| compound | method | remark | reaction energy of formation from gaseous CH₄ and gaseous H₂ [eV] |
|---|---|---|---|
| c-C(CHC)CHCHCHCHCH/Ru(101̄5) | optB88-vdW//rev-vdW-DF2 | the same calculation in rev-vdW-DF2 missed its lab check | 5.90 |